Calculated properties

| Formula | Space group | System | experimental value | Functional | Remark | Calculated min. direct gap [eV] |
|---|---|---|---|---|---|---|
| La2O2Se | P-3m1 | +1% biaxial strain in the (10-10) plane | - | LDA | - | 2.290 |
| rock-salt tin monotelluride | No. 225 | +1% biaxial strain in the (001) plane | unstrained SnTe (rock-salt, Fm-3m): band gap 0.3 eV (0 K, direct) | LAK | - | 0.405 |
| hafnium dioxide (HfO2) | No. 137 | +4.5% biaxial strain in the (001) plane | unstrained HfO2 (phase not stated): smallest direct gap 5.9 eV | HSE06@PBE | - | 5.721 |
| aluminum orthotantalate (AlTaO4) | No. 119 | on the lattice of ScTaO4 | - | HSE06 | - | 3.880 |
| HP3-silicon(IV) sulfide | - | - | - | r2SCAN | - | 3.706 |
| InGaPAs | No. 160 | - | - | rSCAN | - | 0.301 |
| K2SrC2O6 | No. 166 | on the lattice of K2CaC2O6 | - | HSE06 | - | 5.987 |
| Ba2InNbO6 | P4/mmm | - | - | LDA | doubtful: the gap is so narrow that the bands may be crossed or inverted | 1.326 |